Simulation summary

r²SCAN predicts that intermetallic NiMn₂Zn in #123 has a mean atomic volume of 13.2 Å³ per atom. RPBE gives MgSiN₂ in #156 a mean atomic volume of 11.3 Å³ per atom.